We ran LDA on a neutral Al-on-Nb antisite in TiAlNb2C4 (space group P-1) (32-atom cell) and found that its DOS near E_F (about ±0.4 eV) is 0.217 states/eV per atom.
We ran r²SCAN+SOC on a V_Ta (q = 0) center (15-fold site) in Ta₄Al₃ (space group P6/mmm) (28-atom simulation cell, Al-rich chemical potentials) (remark: doubtful: it includes the strain energy of another functional's geometry) and found that its E_f is 2.69 eV.